With PET-OMAD-S (machine-learned potential), we obtain for V5W3Sn (space group Imm2) a heat of formation of 0.0 eV per atom.
Calculations on MoSe3 (space group Cmcm) with DFT (LDA) (remark: doubtful: it includes the strain energy of another functional's geometry) yield a heat of formation of -0.1 eV per atom.
Calculations on Nb3Si5C8 (space group P3m1) with BEEF-vdW (remark: doubtful: it includes the strain energy of another functional's geometry) yield a heat of formation of 0.0 eV per atom.
Calculations on ZrTi3O8 (space group Cm) with DFT-HSE06 yield a heat of formation of -3.3 eV per atom.